Simulation summary

r2SCAN meta-GGA run on Pt4GeSi (P4/mmm) finished: lattice constant a = 3.950 Å, lattice constant c = 6.176 Å